Simulation summary

amorphous-phase InGaZnO4, Ga atom (bonded to 4 O; 2.43 Å from the defect) at an O vacancy (charge +2; the missing O was bonded to 1 In, 1 Ga and 1 Zn; nearest metals In at 2.2 Å, Ga at 2.4 Å, Zn at 2.7 Å, Zn at 2.8 Å and In at 3.2 Å) / r²SCAN (remark: not checked against measurements; a learned potential made the glass; without the cell's charged background, about 0.2 eV higher per unit of positive charge; with the core hole its sign may differ) / initial-state Ga 1s core-level shift (CLS) from the mean Ga binding energy in the defect-free film 0.25 eV / initial-state Ga 1s core-level binding energy shift relative to the same atom in the defect-free structure 0.46 eV